First-principles data

rev-vdW-DF2 gives an ordered monolayer of the phosphonic acid C18H39O3P (R-PO(OH)2 → RPO3H* + H*, R = octadecyl, H* on a surface anion) on pristine RuO2(110) (1-molecule cell, 2.55 molecules/nm²) (remark: not checked against measurements; r2SCAN+rVV10's magnetism here may be an artefact; without spin, though the layer may be magnetic) a reaction energy per molecule (from the uncoated surface and the gas, negative if favourable) of -4.95 eV and a reaction energy per area (from the uncoated surface and the gas, negative if favourable) of -12.6 eV/nm².